Computed values

* Ir(111), with a quarter layer of O in fcc hollows (2×2), surface Ir atom (bonded to 9 Ir, and to Cl and Mo of the adsorbate; 1.1 Å below the adsorbate-free surface's top heavy atom) beside reacted MoCl5 (split into Cl4Mo (on Ir and O) and Cl (on Ir)), coverage 0.98 per nm²: r²SCAN+rVV10 (remark: other products may be lower) min. Ir-Ir bond distance 2.71 Å, longest Ir-Ir bond distance 2.81 Å, Ir–Cl(ads) bond length 2.40 Å, Ir–Mo(ads) bond length 2.94 Å